Simulation summary

crystal, space group, case, functional, remark, result, experiment
one N2 molecule on free-standing monolayer h-BN with a ten-atom hole (two fused rings) whose 8 rim atoms each carry one H, -, "the relaxed defect's two sides differ, and one is called the upper", transition-state theory on RPBE-D3(0) on r2SCAN+rVV10 geometries, "not checked against measurements; rough, by a factor of ten or more; no tunnelling", "per-pore rate of crossing the membrane barrier as log₁₀(r/s⁻¹), from the free gas at 25 °C and 1 bar 6.0; per-pore rate of crossing the membrane barrier as log₁₀(r/s⁻¹), from the free gas at 400 °C and 1 bar 6.4", -
amorphous In-Ga oxide (In:Ga = 3:1), -, "Ga atom (bonded to 4 O; to 5 O without the defect; 2.22 Å from the defect) at an O vacancy (charge 0; the missing O was bonded to 2 In and 2 Ga; nearest metals Ga at 1.8 Å, In at 1.9 Å, Ga at 2.2 Å, In at 2.7 Å and Ga at 3.3 Å)", DFT (r2SCAN), not checked against measurements; a learned potential made the glass; it may ionize in a larger cell; with the core hole its sign may differ, "initial-state gallium 1s core-electron binding energy minus its mean value in the film without defects 0.19 eV; ΔEB(Ga 1s, initial state) with respect to the same site in the defect-free cell 0.28 eV", -
reaction TiCl4* → TiCl3* + Cl* on Si-terminated C54-TiSi2(111) precovered with 5.9 Cl per nm², -, lateral cell area: 1.36 nm², rev-vdW-DF2, "this method missed its lab check on clean surfaces' barriers; the surface itself rearranges; the layer rearranges into a higher form than its reference, and a lower one may exist", Ea from the adsorbed reactant 0.66 eV, -
wurtzite aluminium nitride, -, -, PBEsol (partly with r2SCAN force constants) + Boltzmann transport (3- and 4-phonon and isotope scattering), only informally compared with measurements, lattice thermal conductivity perpendicular to the c axis at room temperature 321 W m-1 K-1; lattice thermal conductivity along the c axis at room temperature 297 W m-1 K-1, thermal conductivity = 2.85 W/(cm K) (2H)
reaction Ti(N(CH3)2)(Cp)* → Ti(Cp)* + N(CH3)2* on Al-terminated γ-TiAl(110), -, -, optB88-vdW//rev-vdW-DF2, this method puts whole depositions too far uphill, "energy change of the surface reaction, each species adsorbed on its own 0.12 eV", -
a-InGaZnO (In:Ga:Zn = 5:1:6), -, "O atom (bonded to 1 In and 2 Zn; 3.60 Å from the defect) at interstitial H (charge -1; as H on metal; nearest metals In at 1.9 Å, In at 2.0 Å, In at 2.2 Å, Zn at 2.9 Å and In at 3.5 Å)", LAK on r2SCAN geometries, "such values missed their lab check; a learned potential made the glass; usually not the lowest form at this charge; includes a lasting rearrangement of the glass; the sign means little, as η is near 1", ¹⁷O C_Q -2.89 MHz, -
Cl in place of one Ni atom 1.4 Å below the Al-terminated NiAl(100) surface, -, -, BEEF-vdW on rescaled rev-vdW-DF2 geometries, "the same calculation in rev-vdW-DF2 missed its lab check on pure metals; metastable, as the impurity lies over 1 eV lower away from the site", "seg. energy (ref. like site at depth 4.3 Å, negative favors this site) -0.39 eV", -
wurtzite AlN co-doped with Sr (4.17% of cation sites) and Ge (4.17% of cation sites), -, "fully relaxed Al44Sr2Ge2N48 supercell, one special quasi-random structure", DFT-LDA, not checked against measurements, lattice parameter a 3.122 Å; c-axis lattice constant 4.998 Å, -
α-cristobalite SiO2(101) with 4.9 single Si-OH groups per nm², -, "reaction O-SiMe2(NMe2)* + N2H4 → O-SiMe2(NHNH2)* + HNMe2 (co-reactant's ligand exchange; following O-H* + SiMe2(NMe2)2 → O-SiMe2(NMe2)* + HNMe2; the grafted Si is bonded to one O of the surface), lateral cell area of 1.63 nm²", transition-state theory on r2SCAN+rVV10, this method missed its lab check on barriers; a higher saddle may lie on the way, "log k (base 10, s⁻¹) referenced to the adsorbed state, T = 100 °C -3.9; log k (base 10, s⁻¹) referenced to the adsorbed state, T = 200 °C -0.5; log k (base 10, s⁻¹) referenced to the adsorbed state, T = 300 °C 1.7; log k (base 10, s⁻¹) referenced to the adsorbed state, T = 400 °C 3.3", -
"Cu2O(100) with bridging OH at an areal density of 5.6/nm², standing in for copper's native oxide", -, "reaction O-H* + Ru(EtCp)(dmpd) → O-Ru(dmpd)* + EtCpH (Ru(EtCp)(dmpd) = (2,4-dimethylpentadienyl)(ethylcyclopentadienyl)ruthenium), slab cell with a surface area of 1.43 nm²", r2SCAN+rVV10, -, dTS(H–C) of the bond formed in the reaction 1.38 Å; dTS(Ru–O) of the bond formed in the reaction 2.13 Å; dTS(O–H) of the bond cleaved in the reaction 1.22 Å; lower bound on the imaginary frequency of the transition state 1094 cm⁻¹, -
"TiN (100), bare", -, "methanethiol adsorbed, slab cell with a surface area of 1.16 nm²", r2SCAN+rVV10, -, "change in the surface-normal dipole moment per cell on adsorption, positive if its positive end is on the vacuum side 0.22 e Å; work function change ΔΦ on adsorption -0.36 eV; ΔE_ZPE of adsorption 0.04 eV; entropy of adsorption in the harmonic approximation at 250 °C and 1 bar -149 J/(mol K)", -
amorphous In-Zn-O with In:Zn = 2:1, -, "O atom (bonded to 3 In and 1 Zn; to 1 In and 2 Zn without the defect; 2.63 Å from the defect) at interstitial H (charge -1; as H on metal; nearest metals Zn at 1.6 Å, Zn at 1.7 Å, In at 3.0 Å, Zn at 3.3 Å and In at 3.4 Å)", LAK on r2SCAN geometries, "such values missed their lab check; a learned potential made the glass; usually not the lowest form at this charge; the sign means little, as η is near 1", ¹⁷O C_Q 2.20 MHz, -
one Ti adatom on freestanding perfect 1H-WSe2 monolayer with the in-plane lattice expanded by 6% biaxially, -, at the preferred binding site, r2SCAN+rVV10, -, distance from the sheet's mid-plane 0.00 Å; net atomic charge of Ti from Bader analysis 1.42 e; Hirshfeld spin moment of Ti 0.16 μ_B; net spin magnetization 0 μ_B; d_min(Ti–Se) 2.54 Å; d_min(Ti–W) 2.61 Å, -
free pair of neutral strontium and thallium atoms, -, "most stable electronic state found, E = 0 for the dissociated atoms", scalar-relativistic PBE0, not checked against measurements, pair potential V(r) at r = 0.8 Å 702.4 eV; pair potential V(r) at r = 0.9 Å 433.5 eV; pair potential V(r) at r = 1 Å 274.4 eV, -
formation of Si(OH)3(OS(O)2(OH)) and SiH3(NHSiH3) from Si(OH)3(N(SiH3)2) and H2SO4 in water, -, "in pure water, 1 M undissociated molecules, continuum solvation only", r2SCAN-D4/SMD//B3LYP-D4, checked against only a few measurements, reaction Gibbs energy ΔrG at 25 °C -28.0 kJ/mol, -
bare Ru(0001) vs. a-Al2O3 (7.2 OH/nm²), -, "initial uptake of tricarbonyl(trimethylenemethane)ruthenium after the inhibitor acetic acid (100 Pa; a full layer wherever it stays), precursor pressure of 10 Pa", transition-state theory on r2SCAN+rVV10 (no better than guessing on published processes), "this method missed its lab check on sticking probabilities; first steps on ideal surfaces, not a film's selectivity; one patch of a glass that a learned potential made; the slab has a lower form; this approach missed its lab check on selectivity; uptake on Al2O3 is rough; uptake on Ru(0001) is rough", log10(R_Ru(0001)/R_Al2O3) for uptake at 150 °C -8.6; log10(R_Ru(0001)/R_Al2O3) for uptake at 250 °C -6.9; log10(R_Ru(0001)/R_Al2O3) for uptake at 350 °C -5.7, -
"dissociative electron ionisation of an isolated IrF3 molecule into IrF2⁺, atomic fluorine and 2 outgoing electrons", -, -, PBE0-D3(BJ)//ωB97X-D3(BJ), not checked against measurements, 0 K thermochemical limit for the reaction 13.53 eV, -
cubic Cu (copper), Fm-3m, "(111) nanotwin three interplanar spacings thick, both interfaces combined", PBEsol on r2SCAN geometries, not checked against measurements, fault energy per unit area 44.6 mJ/m², -
gas-phase dissociative ionization e⁻ + Au(PMe3) → Au⁺ + PMe3 + 2 e⁻, -, -, PBE0-D3(BJ)//ωB97X-D3(BJ), not checked against measurements, 0 K thermochemical limit for the reaction 10.73 eV, -
cubic Ge (germanium), Fd-3m, "Cr interstitial at the (111) intrinsic stacking fault, +1 charge state, referenced to its preferred site in the bulk", PBEsol on rescaled r2SCAN geometries (VASP), not checked against measurements, "segregation energy at a site with 6 germanium neighbours, 1.6 Å from the fault centre -0.018 eV", -
"W(110) surface carrying 10.6 adsorbed chlorine atoms per nm², with no termination before adsorption", -, A = 0.85 nm² per surface cell, r2SCAN+rVV10, -, "Q_Bader (mean, before modification) of surface W that ends up bonded to 2 added Cl -0.07 e; mean atoms-in-molecules (AIM) Bader charge after the modification for surface W having 2 added Cl in its coordination shell 0.37 e; average backbond length to W before the modification for surface W bound to 2 of the added Cl (intact backbonds only) 2.717 Å; mean bond distance from surface W carrying 2 added Cl to its back-bonded W neighbours, intact bonds, after modification 2.726 Å", -
gas-phase reaction Mo(cyclo[CH2CHCHCHCHCHCH])(CO)2 + Si(OH)2(OSiH3)2 → MoH(cyclo[CH2CHCHCHCHCHCH])(OSi(OH)(OSiH3)2)(CO)2, -, second reactant: a molecular model of a geminal silanol; surface modeled: silica, ωB97X-D3(BJ), -, "H···O distance for the cleaved bond in the product 3.52 Å; H-O Mayer BO (cleaved bond, product) 0.00; distance between the newly bonded Mo and H atoms in the product 1.68 Å; Mo–H Mayer bond order in the product (new bond) 0.80; distance between the newly bonded Mo and O atoms in the product 2.09 Å; Mo–O Mayer bond order in the product (new bond) 0.61", -
HfO2/nitrided SiO2 on Si(001), -, "Si dangling bond (backed by three Si) (charge +1; 1.3 Å into the Si from the Si/SiO2 interface at the channel's upper face; nearest its centre are Si at 0.0 Å, Si at 2.3 Å and Si at 2.3 Å) in a stack", PBEsol on HSE06 geometries, atoms' shifts narrowly missed their lab check; one small model of the interface, "change in Si 2p binding energy on introducing the defect (initial-state model, single atom, higher in value of 2 kinds of site 3.0 Å from the defect centre) 0.52 eV; initial-state shift in the 1s binding energy of one oxygen atom caused by the defect centered 3.4 Å away 0.30 eV; initial-state shift in the 2p binding energy of one silicon atom caused by the defect centered 3.4 Å away 0.32 eV; initial-state Si 2p BE shift due to the defect for the atom with the lower of 2 distinct values 3.6 Å from its center 0.06 eV; change in Si 2p binding energy on introducing the defect (initial-state model, single atom, higher in value of 2 kinds of site 3.6 Å from the defect centre) 0.24 eV; initial-state Si 2p BE shift due to the defect for the atom with the lower of 2 distinct values 3.7 Å from its center 0.18 eV", -
SiO2/4H-SiC(11-20) stack, -, "O vacancy (charge +2; 4.0 Å into the amorphous SiO2 from the interface; nearest its centre are Si at 2.0 Å, O at 2.2 Å and O at 2.4 Å) in a stack", PBEsol on HSE06 geometries, atoms' shifts narrowly missed their lab check; one small model of the interface, "initial-state shift in the 2p binding energy of one silicon atom caused by the defect centered 2.0 Å away 2.73 eV; initial-state shift in the 1s binding energy of one oxygen atom caused by the defect centered 2.2 Å away 2.47 eV; initial-state shift in the 1s binding energy of one oxygen atom caused by the defect centered 2.4 Å away 1.53 eV; initial-state shift in the 1s binding energy of one oxygen atom caused by the defect centered 2.6 Å away 1.03 eV; initial-state ΔBE(O 1s) due to the defect (avg. of 2 atoms, 2.7 Å from defect center) 2.51 eV; initial-state shift in the 1s binding energy of one oxygen atom caused by the defect centered 2.8 Å away 0.91 eV", -
an isolated pair of neutral Mn and Se atoms, -, "lowest electronic state found, positive if the Se end is positive", scalar-relativistic r2SCAN, -, dipole moment at a separation of 1.2 Å -0.18 D; dipole moment at a separation of 1.3 Å -0.89 D; dipole moment at a separation of 1.4 Å -1.56 D; dipole moment at a separation of 1.5 Å -2.13 D; dipole moment at a separation of 1.6 Å -2.66 D; dipole moment at a separation of 1.8 Å -3.69 D, -
4H-carborundum, P6_3mc, "Rh_Si defect, at a hexagonal (h) Si lattice site, total spin moment 0 μB in the +1 charge state and 1 μB in the 0 charge state", hybrid DFT (HSE06), -, donor level (+1/0) above Ev 1.57 eV; donor level (+1/0) below Ec 1.57 eV, -
a free-standing (11-20) film of 10 cation layers cut from wurtzite (P63mc) ZnO, -, with 2 H2O taken up on each face per 29 Å² cell, r2SCAN+rVV10, not checked against measurements; sensitive to the arrangement of H; the k-mesh can miss a band edge, "electron affinity (EA) from the bulk conduction band minimum, higher-vacuum-level face 4.51 eV; χ (bulk CBM, lower-E_vac side) 4.49 eV", -
HfCp(NMe2)3 adsorbed on amorphous HfO2 with 6.7 OH per nm², -, "coverage 0.84 per nm², reacted: split into HfC9H17N2 (on O) and C2H7N (with H from the surface, unbound), 1 Hf-N bond opened", r2SCAN+rVV10, "not checked against measurements; one small patch, and a learned potential made the glass; other products may be lower", "reaction energy for chemisorption from the gas, with reaction at the surface (negative = exothermic) -2.19 eV", -
HfSiO4, I41/amd, "Ga migration by the interstitial mechanism, path: the lowest for long-range travel along one line, charge +1", DFT (r2SCAN), not checked against measurements, "minimum eigenvalue of ΔPij = Pij(saddle) − ⟨Pij(ground state)⟩, averaged over orientations, P being the elastic dipole tensor (positive for expansion) -0.7 eV; intermediate principal value of the saddle-point elastic dipole tensor relative to the orientation-averaged ground state (positive = expansive) -0.1 eV; ΔP_max, largest principal elastic dipole of the transition state after subtracting the orientation-averaged ground-state dipole (positive for dilatation of the crystal) 6.5 eV", -
"amorphous Si3N4, surface groups: 4.3 NH2/nm² + 4.3 NH/nm²", -, "reaction Mo(CO)6 → Mo(CO)5* + CO at a full inhibitor layer of benzenethiol (bound by PhSH + NH2* → C6H5S* + NH3; 3.4 per nm²), less one molecule per cell,, slab cell with a surface area of 1.16 nm²", ωB97M-V//r2SCAN+rVV10, not checked against measurements; an unconfirmed saddle; its edge-sharing tetrahedra may be unusually reactive; one patch of a glass that a learned potential made; the slab has a lower form, "ΔE‡ relative to the separated reactants 0.94 eV; activation barrier from the adsorbed state 1.47 eV; inhibitor-induced shift in transition-state energy (inhibited minus uninhibited surface, each at its best site) 0.38 eV", -
amorphous InGaZnO4, -, "O atom (bonded to 1 In, 1 Ga and 1 Zn; 3.72 Å from the defect) at an O vacancy holding two H (charge +2; as one H on metal and a hydroxyl; the missing O was bonded to 1 In, 1 Ga and 1 Zn; nearest metals Ga at 1.8 Å, In at 2.4 Å, Zn at 2.5 Å, Zn at 3.0 Å and Ga at 3.6 Å)", DFT (r2SCAN), "not checked against measurements; a learned potential made the glass; without the cell's charged background, about 0.2 eV higher per unit of positive charge; with the core hole its sign may differ", "initial-state oxygen 1s core-electron binding energy minus its mean value in the film without defects -0.43 eV; ΔEB(O 1s, initial state) with respect to the same site in the defect-free cell 0.06 eV", -
formation of Ni(CH3N(CH3)CH2CH(CH2)O)(dmap) and H2 from Ni(dmap)2 and atomic hydrogen by gas-phase abstraction, -, dmap: 1-dimethylamino-2-propoxide, ωB97X-D3(BJ), -, "C–H bond distance (reacting bond, first reactant) 1.10 Å; MBO(C–H) for the reacting bond in the first reactant 0.96; Hirshfeld charge q_Ni in reactant 1 0.17 e; q_Hirshfeld(C) at the reaction site in the first reactant -0.13 e", -